compound & symmetry & case & method & calculated smallest direct gap [eV] \\
\hline
AlAuS2 & R-3m & (0001) in-plane biaxial strain of -1% & mBJ & 2.679 \\
Al2GaBN4 & I-4 & (001) in-plane biaxial strain of -3%, no out-of-plane cell relaxation & DD-RSH-CAM & 5.191 \\